{"formula": "β-Ga₂O₃", "sg": "C2/m", "case": "lithium-on-gallium substitution (Li_Ga), charge 0, spin 1, on the Ga site with 4 O at a mean 1.84 Å, about C1 symmetry, nucleus: O with 3 Ga at 1.85 to 2.00 Å, 4.93 Å from the atom with the most spin", "xc": "DD-PBE0 on HSE06 geometries", "¹⁷O isotropic hyperfine coupling constant [MHz]": -15.4, "¹⁷O anisotropic HFCC A_aniso (A∥ = A_iso + 2A_aniso) [MHz]": -10.4, "¹⁷O quadrupole coupling constant [MHz]": 3.65, "net unpaired spin inside the atomic Voronoi polyhedron [electrons]": 0.117}
{"formula": "alpha-Al₂O₃", "case": "silicon-vacancy pair (Si_Al–V_Al), charge state +1, C3 symmetry", "xc": "RPBE at r²SCAN's lattice", "remark": "the ground state's spin is unsure", "mean separation of the defect's silicon atom from 3 neighbouring oxygen atoms [Å]": 1.781}
{"formula": "BiBr₃ sublimation as Bi₂Br₆ vapor (2 formula units per gas molecule)", "case": "sheet structure in C2/m, primitive cell of 2 formula units", "xc": "r²SCAN-D4//rev-vdW-DF2", "remark": "the same calculation in rev-vdW-DF2 missed its lab check on differences between like compounds", "ΔE_sub (static, no vibrations) [kJ mol⁻¹]": 199.4, "ΔH_sub(298 K) [kJ mol⁻¹]": 194.6}
{"formula": "m-HfO₂", "case": "aluminum-lithium pair (Al_Hf–Liᵢ), charge +1, spin 1/2, about C1 symmetry, nucleus: Hf with 7 O at 2.05 to 2.23 Å, 2.2 Å from the atom with the most spin", "xc": "HSE06", "remark": "the isotropic part lacks core polarization", "hafnium-177 hyperfine interaction tensor eigenvalue closest to zero [MHz]": -21.9, "intermediate-magnitude principal value of the ¹⁷⁷Hf hyperfine tensor [MHz]": -24.0, "¹⁷⁷Hf principal hyperfine coupling constant (largest in magnitude) [MHz]": -25.2}